{"compound": "Ag2(SH)Cl", "space_group": "P4mm", "method": "r²SCAN + SOC", "r2SCAN gap with the coupling [eV]": 1.49}
{"compound": "monoclinic MnO4V", "space_group": "Pc", "method": "r²SCAN+U", "effective density of valence states at 300 K [per cm³]": 3.5e+20, "distance to the next valence band of its spin [eV]": 0.00, "distance to the valence top of the other spin [eV]": 1.25}
{"compound": "monoclinic Br2ClK", "space_group": "Cm", "method": "r²SCAN+rVV10 shifted to the HSE06 gap", "calculated onset above band gap [eV]": 0.34, "onset of direct absorption at 10 per μm [eV]": 3.53, "direct absorption at 589 nm [per μm]": 0.00, "efficiency of an ideal solar cell 0.5 μm thick by direct absorption [%]": 1.2}
{"compound": "monoclinic CaK3O8V2", "space_group": "C2/m", "method": "r2SCAN", "quadrupole coupling size (V) [MHz]": 1.58, "highest NQR line (V) [MHz]": 0.339}
{"compound": "orthorhombic SnCl4·2H2O", "space_group": "Pbcn", "method": "r²SCAN+rVV10", "elastic constant (C11) [GPa]": 27.7, "elastic constant (C12) [GPa]": 10.0, "elastic constant (C13) [GPa]": 13.8, "elastic constant (C22) [GPa]": 14.7, "elastic constant (C23) [GPa]": 4.6, "elastic constant (C33) [GPa]": 37.4}
{"compound": "orthorhombic FeLuO3", "method": "r2SCAN", "Neel temperature [K]": 595, "mean field temperature [K]": 812, "Curie Weiss temperature [K]": -761, "magnon bandwidth [meV]": 93, "fastest magnon speed [km/s]": 32, "experiment": "Néel temperature = 627 K (Fe sublattice ordering)"}
{"compound": "hexagonal Bi2Hf3IrZr3", "space_group": "P-62m", "method": "r2SCAN", "elastic constant (C11) [GPa]": 200, "elastic constant (C12) [GPa]": 94.7, "elastic constant (C13) [GPa]": 79.8, "elastic constant (C33) [GPa]": 183, "elastic constant (C44) [GPa]": 81.4}
{"compound": "orthorhombic CuNpS3Tl", "space_group": "Cmcm", "method": "r2SCAN", "energy of formation [eV per atom]": -1.23}